{"compound": "gas-phase ligand-exchange reaction Sn(C2H5)Cl3 + Zn(C2H5)2 → Sn(C2H5)2Cl2 + Zn(C2H5)Cl", "method": "ωB97X-D3(BJ)", "reacting Sn-Cl bond length in reactant 1 [Å]": 2.30, "Sn-Cl Mayer BO (reacting bond, reactant 1)": 1.00, "q(Sn) (Hirshfeld, reactant 1) [e]": 0.54, "R_Zn–C (reacting bond in reactant 2) [Å]": 1.96, "MBO of the reacting Zn–C bond in reactant 2": 0.97, "charge on the zinc centre in the second reactant by Hirshfeld partitioning [e]": 0.48}
{"compound": "prereaction complex for gas-phase formation of Sn(OH)4 and HCl from Sn(OH)3Cl and H2O by protonolysis", "system": "S = 0", "method": "ωB97X-D3(BJ)", "length of the Sn–Cl bond that is cleaved in the reaction [Å]": 2.30, "Mayer bond order (MBO) of the Sn–Cl bond cleaved during the reaction": 0.98, "length of the H–O bond that is cleaved in the reaction [Å]": 0.97, "Mayer bond order (MBO) of the H–O bond cleaved during the reaction": 0.95, "separation of the tin and oxygen atoms between which the reaction forms a bond [Å]": 2.35, "bond order (Mayer) of the Sn–O bond formed on going from reactants to products": 0.40}